Relaxed structures from a DFT study of these cases:
- the reaction HfCl4 → HfCl3* + Cl* at a full inhibitor layer of (dimethylamino)dimethyl(3,3,3-trifluoropropyl)silane (bound by SiMe2(C2H4CF3)(NMe2) → SiC7H15NF3* + ½ H2; 1.9 per nm²) on bare Ru(0001)
- the reaction HfCl4 → HfCl4* (between the inhibitors) at a full inhibitor layer of (dimethylamino)dimethyl(3,3,3-trifluoropropyl)silane (bound by SiMe2(C2H4CF3)(NMe2) → SiC7H15NF3* + ½ H2; 1.9 per nm²) on bare Ru(0001)
- the reaction [C7H15F3NSi]* + HfCl4 → Cl* + [C7H15F3NSi]HfCl3* at a full inhibitor layer of (dimethylamino)dimethyl(3,3,3-trifluoropropyl)silane (bound by SiMe2(C2H4CF3)(NMe2) → SiC7H15NF3* + ½ H2; 1.9 per nm²) on bare Ru(0001)
- HfCl4 adsorbed on a full inhibitor layer of (dimethylamino)dimethyl(3,3,3-trifluoropropyl)silane (bound by SiMe2(C2H4CF3)(NMe2) → SiC7H15NF3* + ½ H2; 1.9 per nm²), less one molecule per cell, on bare Ru(0001)
- the reaction HfCl4 → HfCl3* + Cl* at a full inhibitor layer of (dimethylamino)dimethyl(3,3,3-trifluoropropyl)silane (bound by SiMe2(C2H4CF3)(NMe2) → SiC7H15NF3* + ½ H2; 1.9 per nm²), less one molecule per cell, on bare Ru(0001)

They can include metastable forms and reference structures, such as a clean host or a free molecule. Learned potentials proposed many of the starting structures, and made any amorphous part.

A slab (C21Cl4F9H45HfN3Ru100Si3), relaxed in r2SCAN+rVV10 with the first 50 atoms held:
186
Lattice="13.485 0 0 -6.7425 11.6784 0 0 0 27.5" pbc="T T F"
Ru 0 1.557 6
Ru 2.697 1.557 6
Ru 5.394 1.557 6
Ru 8.091 1.557 6
Ru 10.788 1.557 6
Ru -1.349 3.893 6
Ru 1.348 3.893 6
Ru 4.045 3.893 6
Ru 6.742 3.893 6
Ru 9.439 3.893 6
Ru -2.697 6.229 6
Ru 0 6.229 6
Ru 2.697 6.229 6
Ru 5.394 6.229 6
Ru 8.091 6.229 6
Ru -4.046 8.564 6
Ru -1.349 8.564 6
Ru 1.348 8.564 6
Ru 4.045 8.564 6
Ru 6.742 8.564 6
Ru -5.394 10.9 6
Ru -2.697 10.9 6
Ru 0 10.9 6
Ru 2.697 10.9 6
Ru 5.394 10.9 6
Ru 1.348 0.779 8.126
Ru 4.045 0.779 8.126
Ru 6.742 0.779 8.126
Ru 9.439 0.779 8.126
Ru 12.136 0.779 8.126
Ru 0 3.114 8.126
Ru 2.697 3.114 8.126
Ru 5.394 3.114 8.126
Ru 8.091 3.114 8.126
Ru 10.788 3.114 8.126
Ru -1.349 5.45 8.126
Ru 1.348 5.45 8.126
Ru 4.045 5.45 8.126
Ru 6.742 5.45 8.126
Ru 9.439 5.45 8.126
Ru -2.697 7.786 8.126
Ru 0 7.786 8.126
Ru 2.697 7.786 8.126
Ru 5.394 7.786 8.126
Ru 8.091 7.786 8.126
Ru -4.046 10.121 8.126
Ru -1.349 10.121 8.126
Ru 1.348 10.121 8.126
Ru 4.045 10.121 8.126
Ru 6.742 10.121 8.126
Ru 2.701 1.572 10.216
Ru 10.789 1.555 10.23
Ru 6.746 3.896 10.25
Ru 9.439 3.898 10.249
Ru -2.71 6.225 10.218
Ru 2.698 6.238 10.246
Ru 5.394 6.228 10.241
Ru -1.347 8.568 10.244
Ru -5.395 10.896 10.243
Ru 0.009 10.897 10.249
Ru 0.004 1.552 10.257
Ru 5.397 1.555 10.261
Ru 8.088 1.551 10.252
Ru -1.354 3.899 10.256
Ru 1.361 3.89 10.253
Ru 4.037 3.888 10.259
Ru -0.003 6.226 10.259
Ru 8.092 6.232 10.259
Ru -4.053 8.563 10.257
Ru 1.356 8.571 10.257
Ru 4.039 8.565 10.254
Ru 6.749 8.565 10.262
Ru -2.692 10.9 10.26
Ru 2.689 10.896 10.267
Ru 5.403 10.898 10.255
Ru 1.356 0.772 12.317
Ru 4.056 0.782 12.327
Ru 6.742 0.797 12.298
Ru 9.444 0.799 12.3
Ru 12.14 0.771 12.311
Ru 0.007 3.149 12.279
Ru 5.443 3.131 12.302
Ru 8.052 3.134 12.287
Ru 10.798 3.094 12.31
Ru -1.344 5.446 12.322
Ru 1.358 5.416 12.292
Ru 4.049 5.417 12.29
Ru 6.728 5.423 12.293
Ru 9.447 5.462 12.35
Ru -2.682 7.783 12.303
Ru 0.003 7.758 12.269
Ru 5.4 7.785 12.281
Ru -4.03 10.109 12.285
Ru -1.369 10.128 12.279
Ru 4.076 10.092 12.29
Ru 6.733 10.14 12.283
Ru 2.694 3.113 12.408
Ru 2.708 7.756 12.357
Ru 8.056 7.799 12.392
Ru 1.329 10.113 12.395
C 2.703 1.654 13.995
C -2.988 6.302 14.042
H -2.59 7.4 14.146
H 1.817 0.924 14.184
H 3.63 0.948 14.162
Cl 10.815 1.564 14.271
H -2.142 5.714 14.473
C 2.774 7.515 14.49
H -1.012 9.799 14.487
H -0.168 2.919 14.61
H -0.124 8.252 14.631
N 8.046 7.847 14.732
N 1.094 10.002 14.677
H 4.492 10.458 14.681
H 6.855 0.188 14.806
H 2.012 6.784 14.783
H 3.748 7.099 14.788
H 6.025 8.42 14.791
H -3.998 9.409 14.839
H -5.689 9.941 14.785
H 1.153 4.865 14.93
H 6.286 6.673 14.924
H 8.605 0.263 15.046
C -0.16 9.295 14.983
H 7.424 4.735 15.072
C 6.669 7.647 15.23
C -5.01 9.184 15.198
H 9.411 3.402 15.296
Si 9.152 6.53 15.314
C 0.974 11.354 15.26
H 3.933 4.639 15.354
Si 2.484 9.081 15.4
H 0.121 1.448 15.58
C 0.013 2.531 15.636
H 5.086 3.339 15.556
C 3.976 10.174 15.609
Si 2.828 2.45 15.66
C 8.131 5.051 15.848
C 4.134 3.732 15.93
C 1.106 4.663 16.012
H -2.116 11.578 16.018
H -0.372 9.297 16.06
H 3.731 11.094 16.145
H -0.901 2.784 16.208
N 1.215 3.188 16.223
C 9.038 3.878 16.206
H 4.706 9.625 16.213
H 6.626 7.736 16.327
H -5.026 9.25 16.294
H 0.814 11.306 16.344
F 7.254 2.327 16.372
H 0.143 5.028 16.383
H 1.914 5.174 16.53
H 2.279 0.277 16.741
H 7.556 5.363 16.727
H -2.826 7.97 16.706
H 9.904 4.181 16.803
C 4.419 0.442 16.946
C 3.019 1.063 16.932
C -3.493 7.124 16.888
C 8.338 2.827 17.013
H 4.255 3.976 16.991
H 5.199 1.197 17.067
H 1.033 8.012 17.092
C 1.918 8.653 17.165
F 9.146 1.779 17.287
H -2.878 6.317 17.298
H 3.42 7.078 17.353
H -4.195 7.421 17.673
H 1.613 9.539 17.73
C 2.99 7.894 17.944
H 2.835 1.434 17.95
F -3.061 10.136 18.008
F -0.943 10.59 18.112
C -2.172 11.15 18.087
Hf 0.541 2.799 18.242
F 7.894 3.293 18.2
H 3.814 8.546 18.245
Cl -0.105 0.608 18.589
Cl -1.274 4.141 18.755
F 1.432 6.406 18.926
C 2.447 7.27 19.2
F 4.385 0.063 19.281
Cl 2.246 3.388 19.669
F 3.387 6.562 19.859
F 1.956 8.178 20.058

A slab (C21F9H45N3Ru100Si3), relaxed in r2SCAN+rVV10 with the first 50 atoms held:
181
Lattice="13.485 0 0 -6.7425 11.6784 0 0 0 27.5" pbc="T T F"
Ru 0 1.557 6
Ru 2.697 1.557 6
Ru 5.394 1.557 6
Ru 8.091 1.557 6
Ru 10.788 1.557 6
Ru -1.349 3.893 6
Ru 1.348 3.893 6
Ru 4.045 3.893 6
Ru 6.742 3.893 6
Ru 9.439 3.893 6
Ru -2.697 6.229 6
Ru 0 6.229 6
Ru 2.697 6.229 6
Ru 5.394 6.229 6
Ru 8.091 6.229 6
Ru -4.046 8.564 6
Ru -1.349 8.564 6
Ru 1.348 8.564 6
Ru 4.045 8.564 6
Ru 6.742 8.564 6
Ru -5.394 10.9 6
Ru -2.697 10.9 6
Ru 0 10.9 6
Ru 2.697 10.9 6
Ru 5.394 10.9 6
Ru 1.348 0.779 8.126
Ru 4.045 0.779 8.126
Ru 6.742 0.779 8.126
Ru 9.439 0.779 8.126
Ru 12.136 0.779 8.126
Ru 0 3.114 8.126
Ru 2.697 3.114 8.126
Ru 5.394 3.114 8.126
Ru 8.091 3.114 8.126
Ru 10.788 3.114 8.126
Ru -1.349 5.45 8.126
Ru 1.348 5.45 8.126
Ru 4.045 5.45 8.126
Ru 6.742 5.45 8.126
Ru 9.439 5.45 8.126
Ru -2.697 7.786 8.126
Ru 0 7.786 8.126
Ru 2.697 7.786 8.126
Ru 5.394 7.786 8.126
Ru 8.091 7.786 8.126
Ru -4.046 10.121 8.126
Ru -1.349 10.121 8.126
Ru 1.348 10.121 8.126
Ru 4.045 10.121 8.126
Ru 6.742 10.121 8.126
Ru 2.7 1.573 10.217
Ru 6.744 3.897 10.248
Ru 9.439 3.894 10.245
Ru -2.707 6.221 10.218
Ru 5.396 6.228 10.242
Ru -1.346 8.57 10.243
Ru -5.398 10.9 10.249
Ru 0 1.555 10.261
Ru 5.395 1.555 10.264
Ru 8.091 1.554 10.251
Ru 10.786 1.555 10.252
Ru -1.353 3.895 10.255
Ru 1.355 3.892 10.256
Ru 4.038 3.886 10.26
Ru -0.003 6.225 10.261
Ru 2.693 6.236 10.251
Ru 8.091 6.23 10.257
Ru -4.056 8.563 10.258
Ru 1.354 8.572 10.25
Ru 4.038 8.565 10.257
Ru 6.749 8.565 10.264
Ru -2.693 10.903 10.26
Ru 0.01 10.899 10.251
Ru 2.691 10.896 10.257
Ru 5.398 10.902 10.255
Ru 1.348 0.778 12.325
Ru 4.051 0.781 12.335
Ru 6.748 0.796 12.298
Ru 9.445 0.814 12.292
Ru 12.13 0.784 12.297
Ru -0.042 3.125 12.302
Ru 5.446 3.132 12.303
Ru 8.089 3.111 12.297
Ru 10.786 3.072 12.298
Ru -1.358 5.442 12.329
Ru 1.356 5.417 12.299
Ru 4.045 5.414 12.291
Ru 6.725 5.422 12.29
Ru 9.453 5.454 12.345
Ru -2.68 7.791 12.296
Ru 0.007 7.767 12.273
Ru 2.717 7.759 12.34
Ru 5.404 7.79 12.28
Ru -4.03 10.111 12.286
Ru -1.371 10.133 12.278
Ru 4.076 10.139 12.303
Ru 6.731 10.145 12.287
Ru 2.693 3.123 12.389
Ru 8.065 7.789 12.395
Ru 1.336 10.116 12.392
C 2.696 1.689 13.975
C -2.904 6.294 14.003
H -2.546 7.404 14.132
H 1.8 0.974 14.184
H 3.619 1.007 14.181
H -2.042 5.724 14.436
C 2.929 7.554 14.455
H 4.362 10.778 14.525
H 0.003 8.184 14.628
H -0.952 9.697 14.556
H -0.476 2.861 14.69
H 3.938 7.206 14.724
N 8.088 7.758 14.719
N 1.151 9.979 14.657
H 6.842 0.125 14.829
H 2.236 6.78 14.801
H 6.054 8.279 14.819
H 7.795 9.847 14.808
H 6.358 6.535 14.917
H -3.988 9.348 14.86
H 8.599 0.273 14.968
H 7.554 4.606 15.005
H 0.669 5.142 14.972
C -0.064 9.219 15.004
H 9.517 3.247 15.129
H 3.902 4.725 15.237
C 6.723 7.513 15.234
C -4.997 9.097 15.21
C 1.003 11.33 15.238
Si 9.228 6.452 15.281
Si 2.599 9.123 15.353
H 5.011 3.389 15.498
C 4.017 10.327 15.472
Si 2.683 2.6 15.649
H 0.085 1.534 15.723
C -0.065 2.616 15.699
C 4.068 3.829 15.841
C 8.277 4.913 15.768
H 4.438 0.016 15.942
H 4.883 9.822 15.908
N 1.154 3.334 15.978
C 0.95 4.764 15.978
C 9.219 3.745 16.061
H -0.223 9.185 16.089
H 3.755 11.163 16.127
H 1.846 5.286 16.311
H 6.694 7.58 16.332
H -5.016 9.145 16.305
H 0.906 11.287 16.329
F 7.404 2.267 16.432
H -0.847 2.871 16.426
H 10.134 4.051 16.579
H 0.135 5.026 16.667
H 7.715 5.169 16.675
H -2.806 7.913 16.714
H 2.122 0.49 16.83
C 4.28 0.543 16.89
C 2.919 1.236 16.938
C 8.572 2.72 16.945
H 4.187 4.116 16.891
C -3.446 7.042 16.868
H 5.101 1.256 17.003
F 9.365 1.639 17.128
H 1.328 7.947 17.121
C 2.15 8.671 17.141
H 3.791 7.234 17.234
H -2.812 6.244 17.267
H -4.168 7.297 17.649
H 1.799 9.53 17.722
C 3.343 8.025 17.846
H 2.778 1.698 17.92
F -3.207 10.199 17.878
F -1.078 10.607 17.931
C -2.298 11.198 17.978
H 4.126 8.754 18.066
F 8.289 3.203 18.17
F 2.066 6.389 18.984
F 4.315 0.042 19.208
C 2.971 7.379 19.154
F 4.045 6.826 19.756
F 2.435 8.255 20.023

A slab (C14Cl4F6H30HfN2Ru100Si2), relaxed in r2SCAN+rVV10 with the first 50 atoms held:
159
Lattice="13.485 0 0 -6.7425 11.6784 0 0 0 25" pbc="T T F"
Ru 0 1.557 6
Ru 2.697 1.557 6
Ru 5.394 1.557 6
Ru 8.091 1.557 6
Ru 10.788 1.557 6
Ru -1.349 3.893 6
Ru 1.348 3.893 6
Ru 4.045 3.893 6
Ru 6.742 3.893 6
Ru 9.439 3.893 6
Ru -2.697 6.229 6
Ru 0 6.229 6
Ru 2.697 6.229 6
Ru 5.394 6.229 6
Ru 8.091 6.229 6
Ru -4.046 8.564 6
Ru -1.349 8.564 6
Ru 1.348 8.564 6
Ru 4.045 8.564 6
Ru 6.742 8.564 6
Ru -5.394 10.9 6
Ru -2.697 10.9 6
Ru 0 10.9 6
Ru 2.697 10.9 6
Ru 5.394 10.9 6
Ru 1.348 0.779 8.126
Ru 4.045 0.779 8.126
Ru 6.742 0.779 8.126
Ru 9.439 0.779 8.126
Ru 12.136 0.779 8.126
Ru 0 3.114 8.126
Ru 2.697 3.114 8.126
Ru 5.394 3.114 8.126
Ru 8.091 3.114 8.126
Ru 10.788 3.114 8.126
Ru -1.349 5.45 8.126
Ru 1.348 5.45 8.126
Ru 4.045 5.45 8.126
Ru 6.742 5.45 8.126
Ru 9.439 5.45 8.126
Ru -2.697 7.786 8.126
Ru 0 7.786 8.126
Ru 2.697 7.786 8.126
Ru 5.394 7.786 8.126
Ru 8.091 7.786 8.126
Ru -4.046 10.121 8.126
Ru -1.349 10.121 8.126
Ru 1.348 10.121 8.126
Ru 4.045 10.121 8.126
Ru 6.742 10.121 8.126
Ru 2.696 1.551 10.224
Ru 4.034 3.885 10.248
Ru 9.438 3.896 10.242
Ru -1.35 8.569 10.246
Ru -0.006 10.907 10.228
Ru 5.398 10.913 10.218
Ru 0.008 1.569 10.264
Ru 5.395 1.557 10.25
Ru 8.094 1.551 10.256
Ru 10.793 1.552 10.266
Ru -1.345 3.879 10.258
Ru 1.341 3.884 10.256
Ru 6.745 3.895 10.262
Ru -2.718 6.224 10.258
Ru -0.002 6.235 10.256
Ru 2.697 6.232 10.258
Ru 5.39 6.231 10.268
Ru 8.086 6.231 10.257
Ru -4.055 8.555 10.251
Ru 1.363 8.565 10.265
Ru 4.039 8.564 10.25
Ru 6.745 8.563 10.26
Ru -5.392 10.899 10.251
Ru -2.701 10.894 10.262
Ru 2.695 10.897 10.264
Ru 1.36 0.764 12.293
Ru 4.058 0.77 12.285
Ru 6.705 0.811 12.288
Ru 12.157 0.76 12.296
Ru 2.73 3.138 12.326
Ru 5.41 3.11 12.289
Ru 8.076 3.115 12.285
Ru 10.794 3.108 12.28
Ru 4.063 5.409 12.308
Ru 6.731 5.43 12.304
Ru -1.358 5.472 12.279
Ru 1.327 5.478 12.264
Ru -2.655 7.794 12.278
Ru -0.022 7.77 12.279
Ru 5.395 7.808 12.295
Ru -4.051 10.135 12.293
Ru 1.27 10.111 12.327
Ru 4.109 10.121 12.312
Ru 6.726 10.149 12.286
Ru -1.383 10.153 12.292
Ru 9.443 0.806 12.363
Ru 0.034 3.121 12.404
Ru 9.451 5.446 12.361
Ru 2.71 7.775 12.386
Ru 8.079 7.796 12.388
C 3.17 3.844 14.299
H 3.147 4.935 14.505
H -1.129 4.957 14.548
H 6.382 5.413 14.544
C 9.889 5.58 14.461
H -4.58 9.868 14.506
Hf 3.031 10.198 14.634
H 1.608 0.687 14.673
N 0.189 3.313 14.692
H 4.132 3.483 14.695
H -2.712 6.206 14.658
N 8.095 7.923 14.653
Cl 0.52 10.085 14.683
H 4.148 1.012 14.813
Cl 9.408 0.992 14.809
H 0.577 5.413 14.781
H 5.973 7.767 14.791
H 6.611 9.426 14.781
H 7.818 3.36 14.888
H 10.113 4.589 14.875
Cl 2.866 7.696 14.886
H -3.374 8.594 14.861
H -0.631 1.37 14.989
H 11.676 2.686 14.977
C -0.198 4.691 15.062
C 6.79 8.407 15.144
C -4.393 8.931 15.066
C -0.806 2.4 15.305
Si 1.87 3.036 15.366
Si 8.517 6.322 15.431
C 2.086 1.173 15.544
C 6.957 5.274 15.486
H -3.224 11.219 15.519
C 3.511 0.627 15.626
H 6.202 3.24 15.552
C 7.152 3.768 15.659
H -0.384 4.781 16.139
H -4.49 9.171 16.133
H 6.758 8.439 16.241
H 6.284 5.654 16.263
H 1.509 0.832 16.411
H -0.779 2.453 16.401
Cl 4.554 10.372 16.455
C 4.238 0.912 16.91
F 5.364 0.188 17
F 4.6 2.216 17.019
C 7.724 3.346 16.988
H 1.843 4.895 17.036
F 9.057 3.6 17.07
C 1.858 3.804 17.077
F 7.571 2.033 17.201
C 9.025 6.748 17.186
H -3.493 7.255 17.216
H 2.762 3.511 17.61
H 1.007 3.473 17.678
H 8.295 7.386 17.69
H 9.117 5.838 17.778
F 3.494 0.631 18
F 7.147 3.988 18.026

A slab (C14Cl4F6H30HfN2Ru100Si2), relaxed in r2SCAN+rVV10 with the first 50 atoms held:
159
Lattice="13.485 0 0 -6.7425 11.6784 0 0 0 25" pbc="T T F"
Ru 0 1.557 6
Ru 2.697 1.557 6
Ru 5.394 1.557 6
Ru 8.091 1.557 6
Ru 10.788 1.557 6
Ru -1.349 3.893 6
Ru 1.348 3.893 6
Ru 4.045 3.893 6
Ru 6.742 3.893 6
Ru 9.439 3.893 6
Ru -2.697 6.229 6
Ru 0 6.229 6
Ru 2.697 6.229 6
Ru 5.394 6.229 6
Ru 8.091 6.229 6
Ru -4.046 8.564 6
Ru -1.349 8.564 6
Ru 1.348 8.564 6
Ru 4.045 8.564 6
Ru 6.742 8.564 6
Ru -5.394 10.9 6
Ru -2.697 10.9 6
Ru 0 10.9 6
Ru 2.697 10.9 6
Ru 5.394 10.9 6
Ru 1.348 0.779 8.126
Ru 4.045 0.779 8.126
Ru 6.742 0.779 8.126
Ru 9.439 0.779 8.126
Ru 12.136 0.779 8.126
Ru 0 3.114 8.126
Ru 2.697 3.114 8.126
Ru 5.394 3.114 8.126
Ru 8.091 3.114 8.126
Ru 10.788 3.114 8.126
Ru -1.349 5.45 8.126
Ru 1.348 5.45 8.126
Ru 4.045 5.45 8.126
Ru 6.742 5.45 8.126
Ru 9.439 5.45 8.126
Ru -2.697 7.786 8.126
Ru 0 7.786 8.126
Ru 2.697 7.786 8.126
Ru 5.394 7.786 8.126
Ru 8.091 7.786 8.126
Ru -4.046 10.121 8.126
Ru -1.349 10.121 8.126
Ru 1.348 10.121 8.126
Ru 4.045 10.121 8.126
Ru 6.742 10.121 8.126
Ru 2.699 1.552 10.217
Ru 9.439 3.894 10.239
Ru -2.712 6.223 10.234
Ru -1.342 8.575 10.243
Ru -5.389 10.899 10.243
Ru -0.005 10.91 10.234
Ru 5.398 10.913 10.216
Ru 0.01 1.571 10.261
Ru 5.394 1.558 10.251
Ru 8.093 1.555 10.256
Ru 10.788 1.556 10.26
Ru -1.343 3.885 10.278
Ru 1.341 3.882 10.255
Ru 4.044 3.883 10.254
Ru 6.748 3.896 10.259
Ru -0.009 6.231 10.261
Ru 2.696 6.231 10.254
Ru 5.394 6.228 10.257
Ru 8.09 6.229 10.258
Ru -4.054 8.562 10.256
Ru 1.366 8.558 10.271
Ru 4.036 8.558 10.256
Ru 6.744 8.568 10.253
Ru -2.7 10.894 10.26
Ru 2.695 10.899 10.26
Ru 1.37 0.76 12.274
Ru 4.045 0.784 12.287
Ru 6.703 0.814 12.289
Ru 12.144 0.771 12.288
Ru 2.708 3.14 12.33
Ru 5.432 3.105 12.301
Ru 8.082 3.144 12.292
Ru 10.784 3.117 12.284
Ru 1.357 5.436 12.301
Ru 4.067 5.405 12.306
Ru 6.738 5.41 12.294
Ru -1.372 5.457 12.296
Ru -2.684 7.784 12.304
Ru 0.004 7.768 12.281
Ru 5.398 7.808 12.296
Ru 1.274 10.106 12.319
Ru 4.1 10.122 12.303
Ru -4.043 10.155 12.288
Ru -1.38 10.161 12.289
Ru 6.727 10.162 12.277
Ru 9.433 0.81 12.366
Ru -0.006 3.079 12.415
Ru 9.46 5.478 12.376
Ru 2.711 7.779 12.389
Ru 8.049 7.807 12.37
C 2.566 4.414 14.044
C -3.109 6.433 14.098
H 1.767 5.233 14.195
H -2.727 7.537 14.169
H 3.48 4.883 14.476
H 5.804 8.317 14.518
H -2.268 5.895 14.561
Hf 3.057 10.181 14.625
N 0.1 2.962 14.744
N 7.865 7.885 14.654
Cl 0.526 9.981 14.653
H 7.438 9.957 14.674
H 0.13 0.83 14.834
H 2.425 0.832 14.781
Cl 9.32 0.943 14.82
H 6.182 6.581 14.756
H -4.316 9.56 14.826
H 12.004 1.565 14.863
H -1.784 3.873 14.903
Cl 2.905 7.703 14.906
H -0.413 5 15.035
C 6.467 7.596 15.032
H 7.451 4.755 15.052
C -5.325 9.259 15.122
C -0.449 1.669 15.217
H 4.694 1.683 15.153
Si 1.827 3.206 15.281
C -0.777 4.008 15.312
Si 9.02 6.665 15.352
C 2.572 1.515 15.629
H 9.414 3.498 15.718
F -2.492 10.832 15.749
C 8.034 5.168 15.884
C 4.047 1.506 16.022
H 6.291 7.751 16.105
H 8.067 9.34 16.212
H -0.472 1.623 16.315
Cl 4.744 10.386 16.302
H -0.827 3.932 16.405
H 1.979 1.119 16.464
F 7.046 2.567 16.476
C 8.884 4.057 16.494
C 4.449 0.179 16.615
H 7.321 5.525 16.635
H -3.142 8.304 16.703
H 4.29 2.262 16.773
C 1.815 4.077 16.942
H 1.405 5.088 16.884
C -3.697 7.385 16.903
F 5.74 0.146 16.971
C 8.026 3.076 17.249
H 9.622 4.431 17.209
H 2.845 4.174 17.298
H -2.984 6.667 17.32
F 8.739 2.046 17.735
H 1.262 3.522 17.704
H 9.049 7.598 17.681
F -3.015 11.559 17.721
F 7.415 3.661 18.307

A slab (C14F6H30N2Ru100Si2), relaxed in r2SCAN+rVV10 with the first 50 atoms held:
154
Lattice="13.485 0 0 -6.7425 11.6784 0 0 0 25" pbc="T T F"
Ru 0 1.557 6
Ru 2.697 1.557 6
Ru 5.394 1.557 6
Ru 8.091 1.557 6
Ru 10.788 1.557 6
Ru -1.349 3.893 6
Ru 1.348 3.893 6
Ru 4.045 3.893 6
Ru 6.742 3.893 6
Ru 9.439 3.893 6
Ru -2.697 6.229 6
Ru 0 6.229 6
Ru 2.697 6.229 6
Ru 5.394 6.229 6
Ru 8.091 6.229 6
Ru -4.046 8.564 6
Ru -1.349 8.564 6
Ru 1.348 8.564 6
Ru 4.045 8.564 6
Ru 6.742 8.564 6
Ru -5.394 10.9 6
Ru -2.697 10.9 6
Ru 0 10.9 6
Ru 2.697 10.9 6
Ru 5.394 10.9 6
Ru 1.348 0.779 8.126
Ru 4.045 0.779 8.126
Ru 6.742 0.779 8.126
Ru 9.439 0.779 8.126
Ru 12.136 0.779 8.126
Ru 0 3.114 8.126
Ru 2.697 3.114 8.126
Ru 5.394 3.114 8.126
Ru 8.091 3.114 8.126
Ru 10.788 3.114 8.126
Ru -1.349 5.45 8.126
Ru 1.348 5.45 8.126
Ru 4.045 5.45 8.126
Ru 6.742 5.45 8.126
Ru 9.439 5.45 8.126
Ru -2.697 7.786 8.126
Ru 0 7.786 8.126
Ru 2.697 7.786 8.126
Ru 5.394 7.786 8.126
Ru 8.091 7.786 8.126
Ru -4.046 10.121 8.126
Ru -1.349 10.121 8.126
Ru 1.348 10.121 8.126
Ru 4.045 10.121 8.126
Ru 6.742 10.121 8.126
Ru 2.698 1.553 10.221
Ru 5.395 1.559 10.245
Ru 8.092 1.554 10.249
Ru 10.787 1.562 10.248
Ru 9.438 3.895 10.246
Ru -2.709 6.225 10.233
Ru 2.697 6.236 10.248
Ru -1.341 8.578 10.248
Ru -5.395 10.898 10.248
Ru 2.696 10.902 10.247
Ru 0.004 1.567 10.259
Ru -1.339 3.888 10.271
Ru 1.344 3.882 10.253
Ru 4.045 3.882 10.253
Ru 6.741 3.896 10.251
Ru -0.008 6.232 10.253
Ru 5.396 6.23 10.259
Ru 8.087 6.232 10.26
Ru -4.055 8.566 10.258
Ru 1.348 8.562 10.253
Ru 4.04 8.564 10.261
Ru 6.741 8.567 10.255
Ru -2.694 10.899 10.255
Ru -0.001 10.904 10.253
Ru 5.39 10.905 10.256
Ru 1.368 0.76 12.279
Ru 4.055 0.779 12.291
Ru 6.745 0.785 12.301
Ru 9.437 0.783 12.304
Ru 12.118 0.775 12.298
Ru 2.71 3.148 12.331
Ru 5.433 3.1 12.3
Ru 8.102 3.116 12.294
Ru 10.771 3.093 12.292
Ru 4.062 5.431 12.322
Ru 6.736 5.415 12.295
Ru -1.364 5.467 12.295
Ru 1.367 5.461 12.309
Ru -2.68 7.788 12.307
Ru 0.024 7.812 12.295
Ru 2.688 7.821 12.306
Ru 5.368 7.802 12.3
Ru -1.338 10.137 12.302
Ru 1.351 10.119 12.306
Ru 4.037 10.129 12.299
Ru -4.029 10.161 12.289
Ru 6.718 10.158 12.286
Ru -0.003 3.079 12.416
Ru 9.46 5.479 12.358
Ru 8.038 7.808 12.385
C 2.58 4.457 14.038
C -3.081 6.411 14.085
H 1.785 5.282 14.199
H -2.714 7.515 14.179
H 3.501 4.925 14.465
H -2.237 5.87 14.538
N 7.945 7.901 14.699
H -5.709 10.006 14.728
H 2.461 0.854 14.809
N 0.13 2.976 14.759
H 5.939 8.557 14.802
H -4.039 9.408 14.814
H 0.173 0.851 14.862
H 12.044 1.572 14.908
H -1.752 3.882 14.921
H 7.311 4.809 14.889
H 6.136 6.797 14.888
H 9.41 3.546 15.019
H -0.385 5.014 15.03
H 4.725 1.702 15.075
C 6.562 7.749 15.207
C -5.064 9.227 15.154
C -0.406 1.687 15.254
Si 1.86 3.236 15.271
C -0.744 4.025 15.322
Si 9.019 6.577 15.317
F 7.172 2.291 15.51
C 2.627 1.558 15.635
C 8.007 5.046 15.705
F -2.403 10.892 15.826
C 4.115 1.573 15.978
C 8.902 3.835 15.95
H -5.09 9.312 16.248
H 6.534 7.815 16.304
H -0.406 1.654 16.353
C 8.128 2.627 16.399
H -0.787 3.964 16.418
H 2.065 1.182 16.5
C 4.547 0.284 16.627
F 8.928 1.556 16.557
H 7.409 5.255 16.6
H 4.385 2.372 16.674
H 9.664 4.021 16.713
C 1.852 4.102 16.94
H 1.443 5.112 16.889
H -3.065 7.982 16.851
F 5.847 0.283 16.955
C -3.733 7.124 16.958
H 2.881 4.19 17.297
H -3.143 6.305 17.378
F 7.503 2.833 17.582
H 1.297 3.543 17.699
H 8.987 7.378 17.697
F 3.856 0.038 17.769
